compound  space group  system  theory  remark  result
a-InGaZnO4 cooled at a rate of 3 × 10¹² K/s  -  O atom (of a hydroxyl; neighbours Ga at 2.04 Å (which has 5 O), Zn at 2.16 Å (5 O), In at 2.18 Å (6 O); H at 1.001 Å; 1.0 Å from the defect) at interstitial H (charge +1; as a hydroxyl; nearest metals Zn at 2.3 Å, Ga at 2.4 Å, Zn at 2.4 Å, In at 2.6 Å and Zn at 2.7 Å)  LAK with a full core hole on r2SCAN geometries  such values missed their lab check; a learned potential made the glass  shift of the onset of the O K-edge absorption (relative to the same atom without the defect) 1.77 eV; shift of the centroid of the O K-edge absorption (relative to the same atom without the defect) 1.16 eV
adsorbate-free Ir (111) facet  -  Co atom (in C2CoNO3; bonded to 2 C and N, and to 2 Ir of the surface) of reacted Co(CO)3(NO) (split into C2CoNO3 (on Ir) and CO (on Ir)), adsorbed at an areal density of 0.98/nm²  r2SCAN ΔSCF on r2SCAN+rVV10 geometries  not checked against measurements; other products may be lower; less sure for a transition metal in a compound  core-level Co 2p3/2 binding-energy shift (relative to Co bonded to N and 3 C in gaseous Co(CO)3(NO), after adding the adsorbate-free surface's work function) -3.28 eV; initial-state part of the Co 2p3/2 shift (relative to Co bonded to N and 3 C in gaseous Co(CO)3(NO), after adding the adsorbate-free surface's work function) -0.46 eV; final-state (screening) part of the Co 2p3/2 shift (relative to Co bonded to N and 3 C in gaseous Co(CO)3(NO), after adding the adsorbate-free surface's work function) -2.82 eV
monoclinic HfO2  P21/c, no. 14  nitrogen incorporated on the oxygen sublattice, threefold O site, charge +4, 1 unpaired electron, N relaxed off the site, like an interstitial beside a vacancy, no free-carrier scattering, 1e20 defects/cm³, axes a < b < c  PBEsol (partly with r2SCAN force constants) + T-matrix and Boltzmann transport  the same calculation in r2SCAN missed its lab check on dopants that give free carriers; the defect's scattering is probably a little low; leaves out scattering by the defect's spin or reorientation; the host's anharmonic force constants fit less well than usual  lattice thermal conductivity at 300 K (along a) 9.48 W/(m K); lattice thermal conductivity at 300 K (along b) 10.7 W/(m K); lattice thermal conductivity at 300 K (perpendicular to a and b) 8.41 W/(m K)
InMe3 adsorbed on α-quartz SiO2(10-10) with 7.6 vicinal silanols per nm²  -  0.76 intact molecules per nm²  RPBE-D3//r2SCAN+rVV10  the same calculation in r2SCAN+rVV10 missed its lab check  adsorption energy (negative if bound) -0.53 eV
the gas-phase ligand exchange HfHF3 + SiH4 → HfH2F2 + SiH3F  -  -  PBE0-D3(BJ)//ωB97X-D3(BJ)  not checked against measurements  reaction enthalpy at 298 K 110.6 kJ/mol
the reaction BH3* → BH2* + H* on Ru(0001) precovered with 11.8 O per nm²  -  1.02 nm² cell  harmonic transition-state theory on RPBE//rev-vdW-DF2  any barrier to entering the layer is left out  log10 of the reaction probability per collision from the gas (300 °C, if the layer doesn't block it) 0.0
wurtzite AlN  P63mc, no. 186  iridium incorporated on the aluminum sublattice, net charge +2 e  HSE06 (partly with r2SCAN force constants) + T-matrix  not checked against measurements; the defect's scattering is probably a little low; a charged defect's resonance can depend on the cell's size; from a small supercell, whose images affect the defect strongly  lowest resonant phonon-scattering frequency (sharp or broad, from the scattering phase shifts) 2.2 THz
4H-SiC  P63mc  La on C's site, 4H polytype, hexagonal (h) C site, charge +3, La relaxed off the site  r2SCAN + T-matrix  not checked against measurements; the defect's scattering is probably a little low; a charged defect's resonance can depend on the cell's size  lowest resonant phonon-scattering frequency (sharp or broad, from the scattering phase shifts) 2.8 THz